DFT results

Calculations on Sb incorporated on the Se sublattice (site 2 of 3) in TiSSe [P3m1, no. 156] (doped with 8.33% antimony) with PBE+D3(BJ) yield a density of states within about 0.4 eV of the Fermi level of 0.358 states/eV per atom. With r2SCAN, we obtain for Cl incorporated on the S sublattice in La4Se3S [Pm-3m, no. 221] (1/4 substitution) a density of states within about 0.4 eV of the Fermi level of 0.595 states/eV per atom.